Computed values

r²SCAN gives ZrPd₂Hg in Fmmm a density of states within about 0.4 eV of the Fermi level of 0.681 states/eV per atom and a highest zone-centre vibration of the computed cell of 196.1 cm⁻¹.
r²SCAN predicts that Y3Au3Ag3Al2Ga in Imm2 has a density of states within about 0.4 eV of the Fermi level of 0.353 states/eV per atom.